Computed values

DFT-PBEsol predicts that Ru substituting for Fe (Ru_Fe) (next to 4 Cr and 4 Fe) in cubic VCrFe2 (F-43m) (x_Ru = 25%) has an a-axis length of 5.717 Å, an average distance from the impurity site to the 8 nearest atoms of 2.500 Å and an atomic volume change ΔΩ/Ω0 of 4.591 %.
DFT-r2SCAN gives tetragonal Cd3ZnTe4 (P-4m2) an a-axis length of 4.546 Å and a c of 12.96 Å.